DFT results

K4SeS [R-3m]; r²SCAN+rVV10; E_form: -1.28 eV atom⁻¹